First-principles data

Cr$_{2}$Fe in P$\bar{3}$m1
functional: LDA (VWN)
calculated band gap: 0.0 eV

CH7N7O4 in Pc
functional: r²SCAN+D3(BJ)
formation energy: -0.2 eV per atom

CdZn3SeTe3 in Amm2
functional: PET-OMat-S (machine-learned potential)
remark: without LO-TO splitting
highest zone-center phonon: 167 cm⁻¹

Pd$_{2}$AlSi in P2$_{1}$/c
functional: GGA-PBEsol
remark: without LO-TO splitting
highest zone-center phonon: 390 cm⁻¹

MgHgSeTe in Pmm2
functional: HSE06@PBE
calculated band gap: 1.2 eV

MgScRhPt in F$\bar{4}$3m
functional: LAK
density of states within about 0.2 eV of the Fermi level: 0.454 states/eV per atom
mean Fermi velocity: 4.097 10⁵ m/s

Y$_{4}$PSe$_{2}$O in P2/m
functional: MACE-MPA-0 (machine-learned potential)
formation energy: -2.0 eV per atom

C4H20B4F2N2O6 in P-1, at 3 GPa
functional: HSE06+D3(BJ)
remark: doubtful
hole mass (harmonic mean over directions): 6.062 m_e

Ti$_{2}$In$_{3}$ in P4/m
functional: GGA-PBEsol
density of states within about 0.2 eV of the Fermi level: 0.649 states/eV per atom
shear modulus (Hill average): 55.06 GPa
Young's modulus (Hill average): 139.2 GPa
elastic constant C11: 162.1 GPa
elastic constant C12: 63.50 GPa
elastic constant C13: 71.76 GPa

LaCr$_{2}$Si$_{2}$ in I4/mmm, +1.6% uniaxial strain along [110], other dimensions held
functional: r²SCAN
magnetic moment: 0.0 μB per atom

Ca2CuF8 in C2/m, +3% biaxial strain in the (010) plane
functional: LC-ωPBE
magnetic moment: 0.1 μB per atom

PtPd$_{2}$In in P4/mmm
functional: optB88-vdW
volume: 17 Å³ per atom